DFT results

Mo(110) surface under thermal ALD of Mo with Mo(C$_{6}$H$_{6}$)(CO)$_{3}$, CH$_{3}$CH$_{2}$I and H$_{2}$ supplied in turn, doses: 10 Pa for 2 s then 100 Pa for 10 s then 100 Pa for 10 s, with 5 s purges; a mean-field microkinetic model on rev-vdW-DF2 (worse than guessing on published processes) (remark: this model missed its lab check; the model has no sink for the precursor's carbon, so any that stays limits growth; no growth of Mo, with solid MoC favoured; that may be false, as this functional puts deposition too far uphill; not yet steady); net Mo deposition per ALD cycle at 200 °C: 0.013 atoms/nm²; net Mo deposition per ALD cycle at 300 °C: 0.020 atoms/nm²